First-principles data

Compound & Case & Method & Remark & Minimum E_seg with respect to an equivalent bulk CuAl2 site (negative if bound) [eV] \\
\hline
Mn substituting for Al at the (112)[1-10] symmetric tilt grain boundary in θ-CuAl2 & 1.21 solutes per nm² of boundary & DFT (r2SCAN) & not checked against measurements; may include another fault beside the boundary; a lower structure may exist & -0.46 \\